With harmonic phonons (r2SCAN+U, with PBEsol+U's Born charges), we obtain for tetragonal Li₂PbNiO₄ in P4₁22 (element: Li) a single-axis r.m.s. atomic displacement √⟨u²⟩ of Li at T = 0 K (r2SCAN with Hubbard U) of 0.1022 Å and a single-axis r.m.s. atomic displacement √⟨u²⟩ of Li at T = 298 K (r2SCAN with Hubbard U) of 0.174 Å.